DFT results

m-HfO2 (001) slab in vacuum (P21/c, 6 cation layers), 2×1 cell, bare, doped with 1 La for Hf and 1 interstitial H per 53 Å² cell, dopants in the middle layers by r²SCAN on r²SCAN+rVV10 geometries (remark: not checked against measurements) → dopant solution energy (H2O and hexagonal La2O3 consumed, monoclinic HfO2 formed) 0.997 eV per La, absolute value of the change in the vacuum potential jump on dopant incorporation 0.22 eV